Relaxed structures from a DFT study of the aqueous cleavage of the Si-O bond of Si(OH)F2-OH by F⁻ with NH4⁺; 3 further explicit waters, its parts already together

They can include metastable forms and fragments. Learned potentials proposed many of the starting structures.

The reactants' complex (3 F, 12 H, 1 N, 5 O and 1 Si atoms, singlet), relaxed in B3LYP-D4 in a continuum of water:
22
pbc="F F F"
O -1.602 -0.021 1.948
Si -2.132 -0.972 0.781
F -2.558 -0.089 -0.498
F -3.504 -1.636 1.276
O -1.198 -2.189 0.307
F 0.241 1.574 1.556
N -0.111 2.215 -1
O 1.313 -1.716 -0.329
O 0.476 -0.14 -2.43
O 2.346 0.062 1.373
H -0.834 0.649 1.802
H -0.229 -2.043 0.089
H 0.037 2.006 0.026
H 0.087 1.353 -1.566
H 0.513 2.972 -1.297
H -1.081 2.508 -1.155
H 1.903 -2.475 -0.451
H 1.757 -1.11 0.331
H 0.802 -0.759 -1.735
H -0.327 -0.556 -2.779
H 1.561 0.664 1.5
H 2.54 -0.296 2.253

The products' complex (3 F, 12 H, 1 N, 5 O and 1 Si atoms, singlet), relaxed in B3LYP-D4 in a continuum of water:
22
pbc="F F F"
O -0.792 0.009 1.071
Si -1.789 -0.503 2.148
F -3.214 0.24 2.155
F -2.176 -2.058 2.024
O 3.06 -0.363 -0.356
F -1.28 -0.362 3.665
N 0.455 -1.363 -0.991
O -0.678 0.292 -3.04
O -1.341 1.812 -0.86
O 1.671 0.973 1.589
H 0.308 -2.374 -1.054
H 3.691 -0.959 0.074
H 0.111 -0.891 -1.853
H -0.069 -0.964 -0.174
H 2.646 0.153 0.382
H 1.466 -1.152 -0.856
H -0.033 0.781 -3.573
H -0.948 0.919 -2.321
H -1.189 1.168 -0.119
H -2.278 2.051 -0.801
H 0.743 0.656 1.427
H 1.636 1.933 1.463

An intermediate (3 F, 12 H, 1 N, 5 O and 1 Si atoms, singlet), relaxed in B3LYP-D4 in a continuum of water:
22
pbc="F F F"
O -1.4 -0.279 1.807
Si -0.62 1.202 1.851
F -2.118 2.034 1.876
F -0.256 1.852 3.314
O -0.144 2.034 0.475
F 0.873 0.396 1.852
N 1.885 -1.373 -0.088
O -0.973 -0.771 -2.513
O -0.792 -2.2 -0.134
O 1.084 0.855 -1.647
H -2.366 -0.207 1.824
H 2.658 -2.016 -0.281
H 1.985 -0.943 0.84
H -0.808 2.662 0.151
H 1.847 -0.603 -0.787
H -0.973 -1.729 -0.981
H -1.773 -0.237 -2.634
H -0.261 -0.122 -2.298
H 0.957 -1.863 -0.112
H -1.042 -1.556 0.566
H 1.548 1.508 -2.191
H 0.689 1.356 -0.889

An intermediate (3 F, 12 H, 1 N, 5 O and 1 Si atoms, singlet), relaxed in B3LYP-D4 in a continuum of water:
22
pbc="F F F"
O -0.207 -0.67 -0.513
Si 0.364 -1.69 0.625
F 1.958 -2.027 0.698
F -0.591 -2.179 1.853
O 0.781 -0.24 1.74
F 0.063 -3.104 -0.22
N -1.148 -1.528 -2.828
O -1.244 1.39 2.14
O -0.27 2.029 -0.364
O 2.277 1.595 0.598
H -0.57 -1.054 -1.405
H 1.449 0.413 1.358
H -0.438 -2.014 -3.382
H -1.932 -2.176 -2.724
H -0.008 0.333 2.001
H -1.483 -0.748 -3.398
H -1.067 1.854 1.29
H -1.103 2.053 2.834
H -0.293 1.05 -0.527
H -0.636 2.448 -1.157
H 2.611 2.269 1.21
H 1.485 1.995 0.17

An intermediate (3 F, 12 H, 1 N, 5 O and 1 Si atoms, singlet), relaxed in B3LYP-D4 in a continuum of water:
22
pbc="F F F"
O 0.037 -0.553 -0.65
Si -0.992 -1.484 0.128
F -0.487 -2.558 1.253
F -2.6 -1.187 0.103
O -1.054 -0.261 1.697
F -1.166 -2.708 -1.018
N 0.734 -1.193 -3.046
O -1.522 2.263 0.879
O 1.436 0.336 2.526
O 1.057 1.674 0.171
H 0.429 -0.926 -2.004
H -0.156 -0.12 2.108
H 1.4 -0.507 -3.417
H 1.175 -2.118 -3.061
H -1.35 0.658 1.447
H -0.087 -1.215 -3.659
H -1.602 2.912 1.594
H -0.578 2.305 0.59
H 1.466 0.91 3.307
H 1.507 0.942 1.75
H 1.666 2.028 -0.493
H 0.687 0.802 -0.203
